Relaxed structures from a DFT study of an ordered monolayer of the alkyne C10H18 (C-H* + R-C≡CH → C-CH=CHR*, R = octyl) on diamond(111), with one H on each top C atom

They can include metastable forms, forms that only their symmetry keeps from distorting, and reference structures, such as a clean host or a free molecule. Many lattices were held, and may come from another functional. Learned potentials proposed many of the starting structures, and made any amorphous part.

A slab (62 C and 50 H atoms), relaxed in rev-vdW-DF2 with the first 21 atoms held:
112
Lattice="-8.8039 -2.1784 0 0 -4.3568 0 0 0 42" pbc="T T F"
H -7.546 -5.809 1
H -6.289 -3.631 1
H -3.773 -3.631 1
H -1.258 -3.631 1
H -5.031 -1.452 1
H -2.515 -1.452 1
H 0 -1.452 1
C -7.546 -5.809 2.101
C -6.289 -3.631 2.101
C -3.773 -3.631 2.101
C -1.258 -3.631 2.101
C -5.031 -1.452 2.101
C -2.515 -1.452 2.101
C 0 -1.452 2.101
C -7.546 -4.357 2.615
C -5.031 -4.357 2.615
C -2.515 -4.357 2.615
C -6.289 -2.178 2.615
C -3.773 -2.178 2.615
C -1.258 -2.178 2.615
C 0 0 2.615
C -7.547 -4.357 4.153
C -5.029 -4.355 4.158
C -2.515 -4.358 4.163
C -0.001 -4.356 4.161
C -6.288 -2.18 4.161
C -3.774 -2.178 4.163
C -1.258 -2.178 4.163
C -8.801 -5.077 4.676
C -6.287 -5.082 4.663
C -3.772 -5.077 4.68
C -7.552 -2.909 4.671
C -5.027 -2.906 4.681
C -2.522 -2.908 4.676
C -1.254 -0.728 4.682
C -8.798 -5.081 6.226
C -6.287 -5.082 6.198
C -3.775 -5.084 6.234
C -7.545 -2.906 6.215
C -5.034 -2.903 6.24
C -2.517 -2.903 6.221
C -1.259 -0.724 6.24
C -7.531 -5.817 6.69
C -6.295 -3.635 6.701
C -1.256 -3.621 6.7
C -2.516 -1.459 6.713
C -5.04 -1.445 6.707
C -3.784 -3.625 6.784
C -0.005 -1.446 6.778
H -7.473 -5.867 7.79
H -6.315 -3.656 7.803
H -1.256 -3.574 7.794
H -2.51 -1.513 7.815
H -5.062 -1.404 7.809
C -8.705 -3.7 8.303
C -3.687 -3.696 8.31
H -8.206 -4.617 8.628
H -2.811 -4.263 8.638
H -5.337 -2.681 9.244
H -0.631 -4.1 9.29
C -4.414 -3.263 9.353
C -0.141 -0.719 9.354
H -7.877 -4.206 10.653
C -8.474 -3.279 10.729
H -3.057 -4.133 10.751
C -3.993 -3.545 10.77
H -5.381 -5.189 11.083
H -7.779 -2.494 11.099
H -3.754 -2.591 11.282
H -1.518 -2.011 11.396
C -5.036 -4.284 11.623
H -5.927 -3.645 11.753
C -0.758 -1.307 11.788
H -1.284 -0.354 11.989
H -8.408 -4.965 12.847
H -3.609 -0.984 12.855
C -4.482 -4.675 12.994
C -0.162 -1.858 13.082
H -5.92 -1.886 13.42
H -4.089 -3.767 13.494
H -8.21 -3.321 13.467
H -1.948 -2.851 13.786
C -5.49 -5.352 13.923
H -6.338 -4.668 14.109
C -1.179 -2.157 14.18
H -1.714 -1.229 14.458
H -8.787 -5.865 15.131
H -4.047 -2.126 15.072
C -4.872 -1.414 15.259
C -0.535 -2.771 15.423
H -4.404 -4.885 15.732
H -8.576 -4.249 15.819
H -6.35 -2.915 15.772
H -2.284 -3.822 16.135
C -5.861 -2.038 16.244
H -6.673 -5.675 16.458
C -1.529 -3.113 16.531
H -2.088 -2.202 16.819
H -4.402 -3.199 17.333
H -0.298 -0.262 17.468
C -5.203 -2.472 17.555
C -0.869 -3.721 17.768
H -4.701 -1.598 18.012
H -6.701 -3.952 18.126
H -0.124 -3.006 18.168
H -2.6 -4.828 18.503
C -6.179 -3.082 18.56
C -1.864 -4.09 18.868
H -6.947 -2.353 18.865
H -2.425 -3.205 19.211
H -5.66 -3.424 19.469
H -1.358 -4.528 19.743

A slab (62 C and 50 H atoms), relaxed in rev-vdW-DF2 with the first 21 atoms held:
112
Lattice="-8.8039 -2.1784 0 0 -4.3568 0 0 0 42" pbc="T T F"
H -7.546 -5.809 1
H -6.289 -3.631 1
H -3.773 -3.631 1
H -1.258 -3.631 1
H -5.031 -1.452 1
H -2.515 -1.452 1
H 0 -1.452 1
C -7.546 -5.809 2.101
C -6.289 -3.631 2.101
C -3.773 -3.631 2.101
C -1.258 -3.631 2.101
C -5.031 -1.452 2.101
C -2.515 -1.452 2.101
C 0 -1.452 2.101
C -7.546 -4.357 2.615
C -5.031 -4.357 2.615
C -2.515 -4.357 2.615
C -6.289 -2.178 2.615
C -3.773 -2.178 2.615
C -1.258 -2.178 2.615
C 0 0 2.615
C -7.546 -4.356 4.163
C -5.031 -4.358 4.161
C -2.515 -4.356 4.161
C -6.291 -2.177 4.156
C -3.772 -2.177 4.157
C -1.257 -2.18 4.162
C 0 -0.001 4.164
C -8.798 -5.085 4.68
C -6.294 -5.086 4.676
C -3.768 -5.084 4.675
C -7.545 -2.899 4.681
C -5.033 -2.902 4.663
C -2.515 -2.899 4.678
C -1.263 -0.731 4.676
C -8.8 -5.084 6.231
C -6.284 -5.084 6.227
C -3.773 -5.081 6.223
C -7.541 -2.906 6.237
C -5.034 -2.9 6.199
C -2.517 -2.906 6.234
C -1.256 -0.731 6.222
C -6.279 -3.633 6.705
C -3.788 -3.623 6.695
C -1.256 -3.64 6.701
C -5.028 -1.451 6.698
C -0.001 -1.449 6.711
C -7.54 -5.81 6.785
C -2.513 -1.459 6.779
H -6.259 -3.656 7.809
H -1.249 -3.681 7.795
H -3.848 -3.575 7.794
H -5.015 -1.447 7.802
H -0.017 -1.411 7.816
C -7.614 -5.739 8.315
C -2.607 -1.376 8.306
H -3.156 -4.844 8.63
H -8.486 -5.178 8.667
H -5.939 -2.387 9.232
H -1.75 -3.092 9.304
C -6.865 -1.812 9.347
C -2.291 -2.143 9.363
C -2.76 -1.777 10.742
H -3.349 -0.842 10.681
C -7.267 -5.878 10.768
H -8.199 -5.283 10.757
H -5.861 -4.245 11.059
H -3.464 -2.559 11.099
H -7.508 -2.471 11.288
H -0.901 -0.902 11.42
C -6.211 -5.143 11.607
H -5.326 -1.434 11.737
C -1.667 -1.605 11.8
H -1.153 -2.569 11.977
H -7.609 -4.048 12.838
H -2.81 -4.5 12.896
C -6.754 -4.735 12.978
C -2.249 -1.075 13.11
H -5.272 -3.206 13.4
H -7.169 -5.631 13.481
H -2.998 -1.797 13.494
H -0.465 -4.432 13.806
C -5.728 -4.081 13.906
H -4.901 -4.79 14.096
C -1.218 -0.788 14.198
H -0.667 -1.714 14.449
H -7.132 -2.895 15.046
H -2.443 -3.668 15.189
C -6.337 -3.64 15.238
C -1.851 -4.563 15.461
H -6.844 -4.507 15.706
H -4.803 -2.2 15.763
H -2.576 -0.937 15.873
H -0.137 -3.433 16.138
C -5.331 -3.056 16.231
C -0.842 -4.186 16.545
H -4.552 -3.81 16.452
H -0.229 -0.712 16.805
H -6.752 -1.837 17.303
H -2.141 -2.771 17.528
C -5.983 -2.595 17.535
C -1.5 -3.629 17.807
H -6.524 -3.448 17.989
H -4.433 -1.175 18.119
H -2.181 -4.395 18.226
H -8.64 -4.575 18.494
C -4.994 -2.022 18.549
C -0.5 -3.191 18.876
H -4.26 -2.781 18.864
H -8.666 -6.21 19.196
H -5.509 -1.657 19.452
H -1.01 -2.798 19.769

A slab (62 C and 50 H atoms), relaxed in rev-vdW-DF2 with the first 21 atoms held:
112
Lattice="-8.8039 -2.1784 0 0 -4.3568 0 0 0 42" pbc="T T F"
H -7.546 -5.809 1
H -6.289 -3.631 1
H -3.773 -3.631 1
H -1.258 -3.631 1
H -5.031 -1.452 1
H -2.515 -1.452 1
H 0 -1.452 1
C -7.546 -5.809 2.101
C -6.289 -3.631 2.101
C -3.773 -3.631 2.101
C -1.258 -3.631 2.101
C -5.031 -1.452 2.101
C -2.515 -1.452 2.101
C 0 -1.452 2.101
C -7.546 -4.357 2.615
C -5.031 -4.357 2.615
C -2.515 -4.357 2.615
C -6.289 -2.178 2.615
C -3.773 -2.178 2.615
C -1.258 -2.178 2.615
C 0 0 2.615
C -7.545 -4.356 4.161
C -5.031 -4.356 4.166
C -2.517 -4.357 4.156
C -8.803 -2.179 4.155
C -6.288 -2.178 4.165
C -3.774 -2.178 4.161
C -1.258 -2.18 4.16
C -8.796 -5.088 4.671
C -6.294 -5.085 4.681
C -3.772 -5.078 4.679
C -7.547 -2.899 4.678
C -5.026 -2.905 4.682
C -2.522 -2.908 4.671
C -1.258 -0.727 4.667
C -6.292 -5.082 6.233
C -3.77 -5.083 6.232
C -7.551 -2.906 6.231
C -5.031 -2.901 6.239
C -2.516 -2.905 6.215
C -0.002 -2.908 6.215
C -1.257 -0.727 6.21
C -6.293 -3.625 6.71
C -1.257 -3.626 6.687
C -2.506 -1.46 6.701
C -0.007 -1.46 6.699
C -5.03 -1.445 6.713
C -7.549 -5.816 6.783
C -3.78 -3.626 6.78
H -6.301 -3.591 7.808
H -1.244 -3.584 7.785
H -2.481 -1.508 7.806
H -0.018 -1.501 7.8
H -5.018 -1.413 7.812
C -7.532 -5.718 8.317
C -3.657 -3.681 8.303
H -2.775 -4.246 8.618
H -6.762 -5.037 8.701
H -0.382 -0.306 9.11
C -8.363 -6.142 9.289
H -5.245 -2.595 9.27
C -4.319 -3.178 9.356
C -8.382 -5.541 10.667
H -2.908 -3.999 10.748
H -0.377 -2.59 10.65
C -3.819 -3.369 10.763
H -7.445 -4.989 10.861
H -3.51 -2.387 11.181
H -5.188 -4.959 11.297
H -0.741 -0.614 11.537
C -4.858 -3.984 11.706
H -5.756 -3.337 11.724
C -8.706 -6.487 11.827
H -7.848 -2.8 12.027
H -1.199 -2.956 12.888
H -3.46 -4.851 13.114
C -4.341 -4.178 13.131
C -0.286 -3.548 13.096
H -8.301 -4.988 13.334
H -3.975 -3.208 13.525
H -5.793 -5.694 13.662
C -5.398 -4.745 14.078
H -6.26 -4.049 14.116
H -1.272 -0.856 14.072
C -0.528 -4.431 14.318
H -8.398 -2.794 14.572
H -1.958 -3.136 15.287
C -4.886 -4.99 15.497
C -1.003 -3.641 15.536
H -4.034 -1.343 15.462
H -0.281 -2.83 15.748
H -4.476 -4.045 15.908
H -6.373 -2.116 16.025
C -5.96 -5.531 16.441
H -6.808 -4.819 16.476
H -1.916 -0.941 16.59
C -1.193 -4.486 16.794
H -0.237 -0.629 17.047
H -2.63 -3.183 17.733
H -4.604 -2.136 17.82
C -5.453 -1.427 17.86
C -1.67 -3.669 17.994
H -0.958 -2.844 18.177
H -5.042 -4.842 18.272
H -6.934 -2.929 18.421
C -6.533 -1.971 18.795
H -7.379 -5.624 18.874
H -2.581 -0.937 19.134
C -1.846 -4.486 19.273
H -0.894 -0.595 19.58
H -6.143 -2.145 19.81
H -2.192 -3.855 20.107

A slab (34 C and 26 H atoms), relaxed in rev-vdW-DF2 with the first 12 atoms held:
60
Lattice="-5.0308 0 0 0 -4.3568 0 0 0 42" pbc="T T F"
H -3.773 -3.631 1
H -1.258 -3.631 1
H -2.515 -1.452 1
H 0 -1.452 1
C -3.773 -3.631 2.101
C -1.258 -3.631 2.101
C -2.515 -1.452 2.101
C 0 -1.452 2.101
C -3.773 -2.178 2.615
C -1.258 -2.178 2.615
C -2.515 0 2.615
C 0 0 2.615
C -5.029 -4.356 4.16
C -3.773 -2.178 4.163
C -1.258 -2.18 4.163
C -2.516 0 4.157
C -5.026 -2.906 4.682
C -2.521 -2.909 4.675
C -3.771 -0.72 4.679
C -1.258 -0.726 4.666
C -2.516 -2.907 6.223
C -0.001 -2.902 6.24
C -3.771 -0.727 6.235
C -1.258 -0.725 6.204
C -1.262 -3.633 6.703
C -2.504 -1.461 6.702
C -0.007 -1.443 6.705
C -3.78 -3.623 6.785
H -1.266 -3.65 7.803
H -2.47 -1.508 7.807
H -0.027 -1.395 7.805
C -3.707 -3.705 8.313
H -2.904 -0.005 8.663
H -0.256 -2.54 9.18
C -4.434 -3.213 9.327
H -3.397 -4.353 10.82
C -4.212 -3.609 10.759
H -0.809 -0.682 10.767
H -1.262 -3.421 11.323
C -0.461 -4.184 11.382
H -3.893 -2.733 11.362
H -2.02 -1.584 12.827
C -0.293 -0.28 12.832
H -4.562 -1.081 12.883
H -2.341 -4.312 13.439
H -4.923 -3.797 13.434
C -1.596 -0.775 13.457
H -3.198 -2.542 14.896
H -0.711 -2.121 14.903
C -1.437 -1.285 14.889
C -2.749 -1.744 15.523
H -3.473 -0.908 15.512
H -0.99 -0.486 15.513
H -4.37 -3.519 16.982
H -1.868 -3.1 16.956
C -2.588 -2.262 16.953
C -3.905 -2.716 17.579
H -4.627 -1.885 17.634
H -2.135 -1.468 17.577
H -3.757 -3.102 18.6

A slab (34 C and 26 H atoms), relaxed in rev-vdW-DF2 with the first 12 atoms held:
60
Lattice="2.5154 4.3568 0 -2.5154 4.3568 0 0 0 42" pbc="T T F"
H 0 2.905 1
H -1.258 5.083 1
H 1.258 5.083 1
H 0 7.261 1
C 0 2.905 2.101
C -1.258 5.083 2.101
C 1.258 5.083 2.101
C 0 7.261 2.101
C 0 0 2.615
C -1.258 2.178 2.615
C 1.258 2.178 2.615
C 0 4.357 2.615
C 0 0 4.169
C -1.257 2.179 4.158
C 1.257 2.178 4.159
C 0 4.356 4.157
C -0.001 1.459 4.68
C -1.251 3.629 4.678
C 1.252 3.628 4.679
C 0.001 5.807 4.667
C -0.002 1.453 6.233
C -1.257 3.632 6.23
C 1.256 3.63 6.232
C 0.002 5.807 6.208
C -1.257 5.086 6.705
C 1.258 5.082 6.712
C 0.002 7.258 6.694
C -0.012 2.909 6.785
H -1.242 5.089 7.806
H 1.248 5.092 7.823
H 0.024 7.235 7.788
C 0.096 2.895 8.314
H 1.069 2.531 8.66
H -1.702 3.662 9.209
C -0.685 3.272 9.338
H -0.035 5.461 10.749
H 0.878 3.073 10.797
C -0.203 3.304 10.762
H -0.71 2.529 11.372
C -0.469 4.676 11.399
H -1.561 4.861 11.409
H 1.193 4.718 12.784
C 0.09 4.818 12.814
H 0.025 6.983 12.822
H -0.27 3.98 13.442
C -0.281 6.144 13.478
H -1.384 6.216 13.557
H -1.069 1.91 14.774
H -2.253 4.139 14.87
C 0.344 6.332 14.86
H 0.045 5.491 15.515
C -0.034 7.654 15.527
H 1.379 3.362 15.613
H -0.819 3.428 16.815
H 0.51 1.31 16.949
C -1.92 3.487 16.907
C 0.204 0.45 17.567
H 0.302 7.001 17.559
H 1.627 4.874 17.702
H -1.844 4.921 18.558

A slab (34 C and 26 H atoms), relaxed in rev-vdW-DF2 with the first 12 atoms held:
60
Lattice="-5.0308 0 0 0 -4.3568 0 0 0 42" pbc="T T F"
H -3.773 -3.631 1
H -1.258 -3.631 1
H -2.515 -1.452 1
H 0 -1.452 1
C -3.773 -3.631 2.101
C -1.258 -3.631 2.101
C -2.515 -1.452 2.101
C 0 -1.452 2.101
C -3.773 -2.178 2.615
C -1.258 -2.178 2.615
C -2.515 0 2.615
C 0 0 2.615
C 0 -4.356 4.163
C -3.775 -2.177 4.16
C -1.257 -2.179 4.157
C -2.516 -0.002 4.162
C -2.515 -2.905 4.666
C -0.001 -2.899 4.68
C -3.778 -0.727 4.681
C -1.252 -0.73 4.675
C -2.516 -2.904 6.203
C -0.002 -2.905 6.237
C -3.772 -0.724 6.239
C -1.257 -0.728 6.222
C -3.766 -3.622 6.708
C -1.268 -3.638 6.703
C -2.512 -1.456 6.697
C -5.025 -1.443 6.786
H -1.299 -3.677 7.81
H -3.746 -3.578 7.809
H -2.508 -1.48 7.793
C -0.079 -1.512 8.316
H -0.952 -2.069 8.662
H -3.403 -0.523 9.132
C -4.316 -1.098 9.314
H -1.02 -2.953 10.603
C -4.509 -1.425 10.77
H -1.623 -1.342 11.04
H -3.684 -2.105 11.063
C -0.795 -2.056 11.213
H -4.334 -0.507 11.368
H -2.421 -3.818 12.634
C -0.736 -2.457 12.69
H -4.978 -3.222 12.819
H -2.815 -2.2 13.235
C -2.044 -2.992 13.27
H -0.408 -1.585 13.291
H -1.15 -4.308 14.736
C -1.893 -3.488 14.709
H -3.635 -0.416 14.718
C -3.198 -3.967 15.341
H -3.935 -3.141 15.328
H -1.466 -2.675 15.329
H -4.802 -1.384 16.81
H -2.3 -0.948 16.781
C -3.029 -0.117 16.774
H -2.582 -3.671 17.391
C -4.341 -0.578 17.405
H -0.036 -4.107 17.458
H -4.19 -0.961 18.426

A slab (40 C and 28 H atoms), relaxed in rev-vdW-DF2 with the first 15 atoms held:
68
Lattice="-6.2885 2.1784 0 0 -4.3568 0 0 0 42" pbc="T T F"
H -1.258 -3.631 1
H -5.031 -1.452 1
H -2.515 -1.452 1
H 0 -1.452 1
H -3.773 0.726 1
C -1.258 -3.631 2.101
C -5.031 -1.452 2.101
C -2.515 -1.452 2.101
C 0 -1.452 2.101
C -3.773 0.726 2.101
C -3.773 -2.178 2.615
C -1.258 -2.178 2.615
C -5.031 0 2.615
C -2.515 0 2.615
C 0 0 2.615
C -3.771 -2.177 4.161
C -1.259 -2.178 4.159
C -5.029 -0.001 4.159
C -2.516 0.001 4.167
C -0.002 -0.001 4.158
C -2.515 -2.899 4.682
C -0.001 -2.904 4.668
C -3.77 -0.728 4.685
C -1.262 -0.731 4.679
C -5.03 1.453 4.664
C -2.516 -2.905 6.239
C -0.001 -2.905 6.211
C -3.778 -0.724 6.249
C -1.255 -0.728 6.232
C -5.031 1.455 6.199
C -1.25 -3.636 6.71
C -5.045 -1.457 6.703
C -6.274 0.726 6.698
C -3.783 0.735 6.712
C -2.524 -1.445 6.789
H -1.222 -3.673 7.816
H -5.094 -1.491 7.808
H -6.215 0.739 7.807
H -3.806 0.78 7.814
C -2.417 -1.503 8.312
H -1.508 -2.016 8.625
H -4.112 -0.558 9.217
C -3.165 -1.091 9.345
H -1.343 -2.926 10.522
H -0.632 -1.305 10.594
C -2.79 -1.329 10.787
C -1.417 -1.949 11.04
H -3.57 -1.967 11.255
H -2.859 -0.366 11.335
H -5.912 -1.508 12.22
H -5.254 0.127 12.368
C -1.12 -2.153 12.524
C -6.021 -0.558 12.782
H -1.887 -2.821 12.964
H -1.219 -1.188 13.059
H -4.193 -2.296 13.954
H -3.581 -0.649 14.148
C -5.736 -0.809 14.262
C -4.338 -1.361 14.533
H -0.202 -3.691 14.665
H -5.872 0.135 14.826
H -2.484 -3.106 15.706
H -1.896 -1.446 15.945
C -4.068 -1.638 16.012
C -2.66 -2.173 16.269
H -4.817 -2.362 16.387
H -4.227 -0.708 16.591
H -2.49 -2.388 17.335

A slab (40 C and 28 H atoms), relaxed in rev-vdW-DF2 with the first 15 atoms held:
68
Lattice="-6.2885 2.1784 0 0 -4.3568 0 0 0 42" pbc="T T F"
H -1.258 -3.631 1
H -5.031 -1.452 1
H -2.515 -1.452 1
H 0 -1.452 1
H -3.773 0.726 1
C -1.258 -3.631 2.101
C -5.031 -1.452 2.101
C -2.515 -1.452 2.101
C 0 -1.452 2.101
C -3.773 0.726 2.101
C -3.773 -2.178 2.615
C -1.258 -2.178 2.615
C -5.031 0 2.615
C -2.515 0 2.615
C 0 0 2.615
C -6.287 -2.178 4.16
C -3.775 -2.178 4.16
C -1.256 -2.179 4.159
C -5.031 0 4.166
C -2.517 -0.001 4.159
C -2.516 -2.904 4.669
C -6.285 -0.729 4.681
C -3.778 -0.73 4.68
C -1.257 -0.725 4.665
C -5.03 1.457 4.682
C -2.516 -2.904 6.212
C -0.001 -2.905 6.238
C -3.768 -0.729 6.235
C -1.257 -0.725 6.204
C -5.028 1.449 6.24
C -1.269 -3.634 6.701
C -2.504 -1.451 6.701
C -0.008 -1.447 6.709
C -3.766 0.722 6.712
C -5.026 -1.454 6.789
H -1.316 -3.655 7.812
H -2.463 -1.434 7.807
H -0.037 -1.408 7.817
H -3.753 0.699 7.816
C -5.118 -1.398 8.316
H -6.02 -0.884 8.649
H -3.416 -2.351 9.219
C -4.361 -1.814 9.345
H -6.166 0.037 10.511
H -0.603 -3.755 10.593
C -4.734 -1.57 10.788
C -6.102 -0.936 11.036
H -4.675 -2.533 11.337
H -3.949 -0.939 11.254
H -1.601 -1.358 12.188
H -2.269 -2.987 12.35
C -0.114 -2.895 12.516
C -1.5 -2.302 12.761
H -5.635 -0.048 12.953
H -0.024 -3.855 13.062
H -3.313 -0.529 13.925
H -3.946 -2.168 14.113
C -1.789 -2.035 14.237
C -3.181 -1.466 14.502
H -1.028 -1.336 14.636
H -1.664 -2.975 14.809
H -5.011 0.304 15.696
H -5.623 -1.351 15.906
C -3.449 -1.192 15.982
C -4.849 -0.641 16.243
H -2.69 -0.481 16.36
H -3.302 -2.126 16.555
H -5.02 -0.443 17.313

A slab (40 C and 28 H atoms), relaxed in rev-vdW-DF2 with the first 15 atoms held:
68
Lattice="-6.2885 2.1784 0 0 -4.3568 0 0 0 42" pbc="T T F"
H -1.258 -3.631 1
H -5.031 -1.452 1
H -2.515 -1.452 1
H 0 -1.452 1
H -3.773 0.726 1
C -1.258 -3.631 2.101
C -5.031 -1.452 2.101
C -2.515 -1.452 2.101
C 0 -1.452 2.101
C -3.773 0.726 2.101
C -3.773 -2.178 2.615
C -1.258 -2.178 2.615
C -5.031 0 2.615
C -2.515 0 2.615
C 0 0 2.615
C -3.771 -2.179 4.16
C -1.258 -2.178 4.166
C -5.033 -0.001 4.158
C -2.513 0.001 4.16
C -0.001 0 4.16
C -2.511 -2.907 4.682
C -0.005 -2.91 4.678
C -3.772 -0.724 4.664
C -1.257 -0.72 4.683
C -5.031 1.452 4.669
C -2.517 -2.904 6.241
C -6.283 -0.731 6.231
C -3.773 -0.723 6.202
C -1.257 -0.728 6.242
C -5.03 1.453 6.214
C -5.019 -1.45 6.699
C -2.526 -1.444 6.708
C -6.282 0.719 6.707
C -3.782 0.724 6.706
C -1.257 -3.635 6.793
H -4.977 -1.429 7.805
H -2.565 -1.393 7.814
H -6.267 0.678 7.806
H -3.812 0.701 7.819
C -1.298 -3.544 8.325
H -2.073 -2.87 8.708
H -5.976 1.815 9.103
C -0.517 -4.035 9.301
H -5.358 0.127 10.48
C -0.569 -3.594 10.735
H -4.695 -1.472 10.82
H -1.397 -2.877 10.896
C -5.508 -0.774 11.106
H -0.75 -0.099 11.409
H -3.829 1.104 12.247
H -3.187 -0.516 12.533
C -5.344 -0.406 12.578
C -3.968 0.196 12.867
H -6.136 0.308 12.88
H -5.493 -1.308 13.203
H -2.21 -2.318 13.987
H -1.58 0.411 14.26
C -3.738 0.545 14.336
C -2.352 -3.228 14.604
H -4.51 1.265 14.671
H -3.88 -0.362 14.955
H -0.546 -1.397 15.734
H -6.218 -0.859 16.027
C -2.105 -2.886 16.073
C -0.71 -2.316 16.323
H -2.872 -2.162 16.411
H -2.253 0.562 16.687
H -0.551 -2.067 17.383
